Q: What does r²SCAN+rVV10 give for TaGe2(10-10) [P6_222] deposited on Cu(111) [Fm-3m], fit 2?
A: The work per unit area to separate the interface into two free surfaces is 2.69 J/m², the closest atomic contact across the interface is 2.45 Å and the contact potential difference is -0.969 eV.

Q: What does r²SCAN+rVV10 give for P42/mnm IrO2(100) on Fm-3m CaO(100) (remark: this method failed a lab check: work of separation)?
A: The work per unit area to separate the interface into two free surfaces is 0.649 J/m².

Q: What does r²SCAN+rVV10 give for Bi(0001) on Mo2N(100) (anti-anatase structure)?
A: The reversible work per unit area to separate the interface into two free surfaces is 1.20 J/m² and the interface distance d_int is 2.51 Å.

Q: What does r²SCAN+rVV10 give for SnO2(100) [P4_2/mnm] deposited on HfGeO4(001) [I4_1/a]?
A: The work per unit area to separate the interface into two free surfaces is 0.763 J/m², the closest atomic contact across the interface is 1.79 Å and the interface dipole potential is 0.683 eV.

Task: estimate the r²SCAN+rVV10 result for Au(111) [Fm-3m] deposited on Ru7B3(0001) [P6_3mc].
Answer: work per unit area to separate the interface into two free surfaces 3.23 J/m², closest atomic contact across the interface 2.67 Å and contact potential difference 0.684 eV

Task: estimate the r²SCAN+rVV10 result for Pnma Co2Si(100) on I41/amd YSi2(001).
Answer: work per unit area to separate the interface into two free surfaces 4.40 J/m², closest atomic contact across the interface 2.21 Å and contact potential difference -0.461 eV

Task: estimate the r²SCAN+rVV10 result for Ru(0001) [P6_3/mmc] deposited on HfN(100) [Fm-3m].
Answer: work per unit area to separate the interface into two free surfaces 3.49 J/m², closest atomic contact across the interface 2.17 Å and contact potential difference 3.01 eV

Task: estimate the r²SCAN+rVV10 result for SiO2(101) [P4_12_12] deposited on MoS2(0001) [P6_3/mmc].
Answer: work per unit area to separate the interface into two free surfaces 0.0959 J/m², closest atomic contact across the interface 1.60 Å and interface dipole potential 0.621 eV

Q: What does r²SCAN+rVV10 give for P4/mmm TaRu(101) on Fm-3m Au(100), fit 3?
A: The work per unit area to separate the interface into two free surfaces is 3.58 J/m², the closest atomic contact across the interface is 2.64 Å and the contact potential difference is -0.527 eV.

Task: estimate the r²SCAN+rVV10 result for Al(111) [Fm-3m] deposited on ZrO2(101) [P4_2/nmc], fit 2 (remark: this method failed a lab check: work of separation).
Answer: work per unit area to separate the interface into two free surfaces 1.08 J/m²

Task: estimate the r²SCAN+rVV10 result for F-43m BAs(110) on Amm2 BaTiO3(010), fit 2.
Answer: work per unit area to separate the interface into two free surfaces 1.31 J/m², closest atomic contact across the interface 1.41 Å and interface dipole potential 1.39 eV

Q: What does r²SCAN+rVV10 give for Ti2AlN(0001) [P6_3/mmc] deposited on NbAs(101) [I4_1md]?
A: The work per unit area to separate the interface into two free surfaces is 4.00 J/m², the closest atomic contact across the interface is 2.38 Å and the contact potential difference is 0.442 eV.

Q: What does r²SCAN+rVV10 give for Co2MnSi(110) [Fm-3m] deposited on Pb2O3(100) [P2_1/c] (remark: this method failed a lab check: work of separation)?
A: The work per unit area to separate the interface into two free surfaces is 2.32 J/m².

Q: What does r²SCAN+rVV10 give for In(110) [I4/mmm] deposited on Th(100) [Fm-3m]?
A: The work per unit area to separate the interface into two free surfaces is 2.14 J/m², the closest atomic contact across the interface is 3.24 Å and the contact potential difference is 0.499 eV.

Q: What does r²SCAN+rVV10 give for Lu2SiO5(10-1) [C2/c] deposited on InGaSb2(001) [P-4m2] [zincblende (100)]?
A: The work per unit area to separate the interface into two free surfaces is 0.733 J/m², the closest atomic contact across the interface is 2.28 Å and the interface dipole potential is -0.457 eV.

Q: What does r²SCAN+rVV10 give for InSe(0001) [P6_3/mmc] deposited on MgO(100) [Fm-3m]?
A: The work per unit area to separate the interface into two free surfaces is 0.291 J/m², the closest atomic contact across the interface is 3.19 Å and the interface dipole potential is 0.292 eV.